Simulation summary

Formula	System	Method	Remark	Result
Hf_Ti point defect 1.3 Å beneath the Al-terminated (110) surface of γ-TiAl	indices in the basis of the four-atom cell's lattice vectors	RPBE on rescaled rev-vdW-DF2 geometries	the same calculation in rev-vdW-DF2 missed its lab check on pure metals	E_f(Hf_Ti) with respect to solid Hf and Ti 0.13 eV; segregation energy E_seg with respect to the same type of site at a depth of 4.2 Å (negative if this site is favoured) -0.11 eV
In in place of one Ni atom in the top plane of the Ni-terminated δ-Ni2Si(100) surface	axes b < a < c, In relaxes off the site	r²SCAN+rVV10 on rescaled rev-vdW-DF2 geometries	the same calculation in rev-vdW-DF2 missed its lab check on pure metals; the clean slab may be magnetic	substitution energy of In for Ni (In referenced to gas-phase InH3 minus 3/2 H2, Ni to ferromagnetic bulk Ni) -2.38 eV
substitutional O at the Cu site 3.5 Å below the Al-terminated θ-CuAl2(001) surface	O moves off-site on relaxation	r²SCAN+rVV10 on rescaled rev-vdW-DF2 geometries	the same calculation in rev-vdW-DF2 missed its lab check on pure metals; metastable, as the impurity lies lower away from the site	O-for-Cu substitutional energy with μ(O) = E(H2O, gas) − E(H2, gas) and μ(Cu) = E(solid Cu) per atom 0.33 eV
Ga_Mo in Mo(111) (site depth 0.7 Å)	-	rev-vdW-DF2	this method missed its lab check on pure metals	E_form(Ga_Mo) with respect to GaH3(g) − 3/2 H2(g) and solid Mo -2.26 eV; segregation energy E_seg with respect to the same type of site at a depth of 5.2 Å (negative if this site is favoured) -1.11 eV